First-principles data

The (110) facet of thortveitite-type Sc2Ge2O7 (5.1 Å thick) was studied in HSEsol (remark: doubtful: it includes the strain energy of another functional's geometry), where its surface energy equals 1.08 J/m2.
The (110) facet of tetragonal ordered MgSe0.5Te0.5 (space group I-42d) (8.8 Å thick) was studied in r2SCAN, where its surface energy equals 0.44 J/m2.